{"formula": "S atom at the Σ3 twist boundary on the (110) plane of bcc Mo", "case": "0.84 nm² per solute atom", "xc": "DFT (r2SCAN)", "remark": "only its sign was checked against measurements", "Δ(2γ_int) per solute atom in the Rice-Wang model, solute at its most stable site on either fracture surface (negative = embrittling) [eV]": -3.99, "Δ(2γ_int), solute at its most stable site on either fracture surface [J/m2]": -0.76}
{"formula": "B-doped Σ3 (111)[1-10] symmetric tilt grain boundary of fcc Cu", "case": "0.66 nm² per solute atom", "xc": "DFT (PBEsol)", "remark": "only its sign in r2SCAN was checked against measurements", "Δ(2γ_int) per solute atom in the Rice-Wang model, solute at its most stable site on either fracture surface (negative = embrittling) [eV]": -0.36}